First-principles data

GaAlAsP in Pm was studied in PBEsol, where its density equals 3.911 g/cm³, its mean distance to the nearest neighbour equals 2.392 Å, its lattice constant a equals 5.558 Å, its lattice constant b equals 3.933 Å, its lattice constant c equals 7.870 Å and its β of the conventional cell equals 90.01 °.
Neutral H at an interstitial site in HfGe5N8 in I-4 (pure-element reservoirs, 28-atom supercell) was studied in r²SCAN (remark: doubtful: it includes the strain energy of another functional's geometry), where its formation energy equals 1.39 eV.
Within PBEsol, Ba2Si(111) in Fm-3m (4.6 Å thick) (remark: doubtful: it includes the strain energy of another functional's geometry) is found to have a surface energy of 0.37 J/m2.
Ge3SnSi2N8 in Pm was studied in r²SCAN, where its formation energy equals -0.40 eV/atom.
A two-dimensional crystal of Hf3ZrSe8 in P2/m (1-layer-thick film) was studied in PET-OMAD-S+D3(BJ) (machine-learned potential), where its formation energy equals -1.13 eV/atom.
Within PBEsol, Hf substituting for Ti in Zr2TiN3 in P-3m1 (1 in 4) is found to have a density of states within about 0.4 eV of the Fermi level of 0.345 states/eV per atom.
A S-for-Br substitution in a sheet of LiO4Br (1 of 4 replaced) was studied in PET-OMat-S (machine-learned potential), where its substitution energy equals -6.34 eV.
Within PBEsol, a neutral missing Hf atom (site 2 of 2) in Hf3ZrO8 in P-4m2 (48 atoms per supercell) is found to have a mean outward shift of the defect site's first shell of neighbours of 0.091 Å and a largest shift of a host atom of 0.181 Å.
A Pb-for-Ga substitution (next to 1 Al and 3 Se) in a sheet of Al4Ga2Te3Se3 (doped with 25% lead) was studied in PBE, where its height between the outermost atoms equals 5.151 Å, its mean distance from the doped site to its 4 nearest neighbours equals 2.914 Å and its change in area per atom equals 3.392 %.
The (001) surface of Ge in P43212 (5.3 Å film, hydrogen-capped) was studied in HSE06, where its ionization potential equals 5.65 eV.
Within PBE, the (11-20) surface of ScInN2 in R-3m (4.9 Å film) (remark: doubtful: it includes the strain energy of another functional's geometry) is found to have a surface energy of 2.17 J/m2.
wurtzite InN(11-20) (5.3 Å thick) was studied in PET-OMat-S (machine-learned potential), where its surface energy equals 1.30 J/m2.
KTlTiF6 in P3m1 was studied in r²SCAN, where its volume equals 15.4 Å³/atom.
Within r²SCAN, Fe8CoNi7 in P2/m is found to have a density of states within about 0.4 eV of the Fermi level of 0.642 states/eV per atom, a spin polarisation near the Fermi level of -58.86 % and a largest spin moment on one atom of 2.894 μB.
Within PBE, SrPbTi2O6 in I-42m is found to have a calculated band gap of 1.91 eV. In the lab, Pb0.5Sr0.5TiO3 (alloy) shows an optical gap of 3.55 eV (film).
A (001) thin film of CaGe (thickness ≈ 8 Å, Sc substituted for the outermost Ca) was studied in LDA, where its work function equals 4.08 eV.